{"compound": "AcAgTe2", "space_group": "P-421m", "method": "HSE", "theoretical smallest valence-to-conduction band separation at the same k-point [eV]": 1.82}
{"compound": "SnBrCl", "space_group": "Pnma", "method": "HSE", "theoretical smallest valence-to-conduction band separation at the same k-point [eV]": 3.42}
{"compound": "KLiBaZnF₆", "space_group": "F-43m", "method": "HSE", "theoretical smallest valence-to-conduction band separation at the same k-point [eV]": 8.29}
{"compound": "Lu(SeO3)F", "space_group": "P21/m", "method": "HSE", "theoretical smallest valence-to-conduction band separation at the same k-point [eV]": 5.64, "crystallographic density Dx [g/cm^3]": 5.50, "signed distance to the hull of all other phases (positive above) [meV atom⁻¹]": -26}
{"compound": "antiperovskite Ca₃PN", "space_group": "Pnma", "method": "HSE", "theoretical smallest valence-to-conduction band separation at the same k-point [eV]": 2.07}
{"compound": "Li3MgCd2Sb3", "space_group": "Imm2", "method": "optB86b-vdW", "theoretical smallest valence-to-conduction band separation at the same k-point [eV]": 0.71}
{"compound": "lithium hexafluorozirconate", "space_group": "P2₁/c", "method": "HSE", "theoretical smallest valence-to-conduction band separation at the same k-point [eV]": 8.66}
{"compound": "Li₂ZnSiS₄", "space_group": "I-4", "method": "HSE", "theoretical smallest valence-to-conduction band separation at the same k-point [eV]": 4.57, "crystallographic density Dx [g/cm^3]": 2.51, "signed distance to the hull of all other phases (positive above) [meV atom⁻¹]": -22}
{"compound": "NaNb2O4Br3", "space_group": "Cmm2", "method": "HSE", "theoretical smallest valence-to-conduction band separation at the same k-point [eV]": 1.66}
{"compound": "ZrIBr", "space_group": "P-6m2", "method": "HSE", "theoretical smallest valence-to-conduction band separation at the same k-point [eV]": 1.46}
{"compound": "Ac₄O₅Te", "space_group": "P-3m1", "method": "HSE", "theoretical smallest valence-to-conduction band separation at the same k-point [eV]": 1.92, "crystallographic density Dx [g/cm^3]": 8.70, "signed distance to the hull of all other phases (positive above) [meV atom⁻¹]": 76}
{"compound": "Na₂Sr₂PbO₅", "space_group": "C2/m", "method": "HSE", "theoretical smallest valence-to-conduction band separation at the same k-point [eV]": 2.55}